Computed values

Compound & Theory & Remark & log10 of the backward rate constant in site⁻¹ s⁻¹ at 300 °C and unit coverages \\
\hline
surface step Mo(CH$_{3}$)I$_{3}$* + H* → MoI$_{3}$* + CH$_{4}$* on the (110) face of molybdenum & harmonic transition-state theory on r2SCAN+rVV10//rev-vdW-DF2 & the same calculation in rev-vdW-DF2 missed its lab check on barriers; a bond is so stretched that an adsorbate may be little more than its pieces; the path may rise further; only an estimate, as no saddle converged & 4.8 \\